Simulation summary

[MS1] MgLa2HfO6 (space group C2/m): mean atomic volume = 13.1 Å³ per atom
[SevenNet-l3i5 (machine-learned potential)] Cu1 Mg1 O5 Zn3 (space group Imm2): mean atomic volume = 12.2 Å³ per atom
[DFT-PBEsol] C1 Hf2 N1 (space group P6₃/mmc): mean atomic volume = 12.2 Å³ per atom
[DFT-r2SCAN] C1 Ga1 N1 Si1 (space group P3m1): mean atomic volume = 10.8 Å³ per atom
[DFT-r2SCAN] MgCeSn (space group I4/mmm): mean atomic volume = 27.4 Å³ per atom
[DFT-HSE06] Al2 La6 O1 (space group Fm3̄m), ε_[110] = +1.5%, uniaxial: mean atomic volume = 29.4 Å³ per atom
[MACE-MPA-0 (machine-learned potential)] Mg1 Pd1 Pt1 Sn1 (space group Pmmm): mean atomic volume = 17.1 Å³ per atom
[DFT-PBEsol] Al3As2Sb (space group Imm2): mean atomic volume = 24.9 Å³ per atom
[SevenNet-l3i5 (machine-learned potential)] Ba2 Ir1 N1 Zn1 (space group P4/mmm): mean atomic volume = 25.3 Å³ per atom
[DFT-r2SCAN] O16 Ta3 V1 Zn6 (space group Cm): mean atomic volume = 11.9 Å³ per atom
[r2SCAN-L] AgGeSb (space group P63mc): mean atomic volume = 23.8 Å³ per atom
[DFT (LDA)] As2 S1 Se2 (space group C2/m): mean atomic volume = 21.4 Å³ per atom